Compound	Symmetry	Case	Method	Remark	Change in volume [%]
trigonal palladium rhenium telluride (PdReTe4)	P-3m1	6 GPa	rev-vdW-DF2	-	-8.187
rhombohedral lutetium platinum gallium antimonide (Lu2Pt8GaSb)	R3m	10 GPa	DFT (PBEsol)	-	-5.093
tetragonal tungsten(VI) sulfide	P4/ncc	6 GPa	DFT (PBEsol)	-	-17.05
alpha-copper indium selenide	-	2 GPa	DFT (PBEsol)	-	-2.913
anatase titanium(IV) oxide	-	2 GPa	DFT (PBEsol)	-	-1.092
tetragonal Mo5B2Si	I4/mcm	10 GPa	r2SCAN meta-GGA	-	-3.224
NiAs-type CrSb	P63/mmc	at 10 GPa	DFT-LDA	-	-7.424
CoNi3Al4	P4/mmm	at 6 GPa	DFT (PBEsol)	-	-3.104
hexagonal MoWP2Br2	P-6m2	2 GPa	rev-vdW-DF2	-	-2.794
rhombohedral diantimony tritelluride	R-3m	8 GPa	PBE+D3(BJ)	-	-12.68
trigonal Ge3Si5C4	P3m1	4.5 GPa	DFT (PBE)	doubtful: the k-mesh, or the interpolation on it, may be too coarse	-5.385
rhombohedral GeSb2S2Te2	R3m	2 GPa	rev-vdW-DF2	-	-4.377
trigonal hafnium vanadium titanium oxide (HfVTiO6)	P3m1	5 GPa	DFT-LDA	-	-1.666
tetragonal praseodymium copper sulfide (Pr2CuS4)	I4/mmm	1 GPa	DFT (PBEsol)	-	-1.109
tetragonal Fe4CrB2Si	I4/mcm	10 GPa	DFT (PBEsol)	-	-4.123
tetragonal tin zinc oxide (SnZnO2)	P4mm	4 GPa	PBE+D3(BJ)	-	-10.14
rhombohedral magnesium calcium mercury oxide (Mg2CaHgO4)	R3m	20 GPa	PBE+D3(BJ)	-	-10.99
wurtzite cadmium(II) selenide	-	2 GPa	DFT-LDA	-	-3.141
RhCuAl4	P4/mmm	at 2.5 GPa	r2SCAN meta-GGA	-	-2.130
Cs2Pb2Cl3Br3	P4mm	at 2 GPa	DFT (PBEsol)	-	-7.865
Sn5S2SeTe2	I4mm	at 6 GPa	DFT (PBE)	-	-12.08
HgAgBrI	P3m1	at 1.5 GPa	PBE+D3(BJ)	-	-5.977
ScAlN2	P3m1	at 15 GPa	DFT (PBEsol)	-	-11.59
GeBi2Se2Te2	I-4m2	at 4 GPa	DFT (PBE)	-	-7.642